formula & space group & case & functional & lowest optical phonon frequency at Γ (imaginary shown as negative) [cm^-1] \\
\hline
Y₂CuAu & Fm3̄m & lattice parameters set to Y₂CuGa values & HSE & 54.08 \\
NaInSiF6 & P312 & - & PET-MAD-S 1.6 (machine-learned potential) & 27.30 \\